Si₂H₆* on Si-terminated C54-TiSi₂(111) with 3.7 preadsorbed N(CH₃)₂* per nm², periodic surface cell of 1.36 square nanometres / rev-vdW-DF2 (remark: an adsorbed state may be short-lived; it may split as it lands) / r_max(Si–H), adsorbate-internal bonds: 1.50 angstrom / Si-Si bond length of the adsorbed species: 2.35 angstrom
Si₂H₆ adsorbate on the Si termination of hexagonal MoSi₂(101̄1) / rev-vdW-DF2 / r_max(Si–H), adsorbate-internal bonds: 1.50 angstrom / Si-Si bond length of the adsorbed species: 2.35 angstrom
Si2H6 adsorbed on Si-terminated PtSi(011) (axes b < a < c) / rev-vdW-DF2 / r_max(Si–H), adsorbate-internal bonds: 1.50 angstrom / Si-Si bond length of the adsorbed species: 2.35 angstrom
SiH3N(CH3)2 adsorbed on Si-terminated TiSi(210) (axes b < c < a) / rev-vdW-DF2 / r_max(Si–H), adsorbate-internal bonds: 1.67 angstrom